Simulation summary

Mn8Ge in I4/mmm | r2SCAN meta-GGA | compression modulus 79 GPa
Mg3O8Ti4 in No. 71 | r2SCAN+U | spin polarisation of the current along its most favourable direction 0.00 % | maximum altermagnetic spin splitting 0.05 eV | avg. altermagnetic splitting ΔE_avg 0.007 eV | energy gain of the most stable altermagnetic configuration over the lowest non-altermagnetic one 25.4 meV per magnetic atom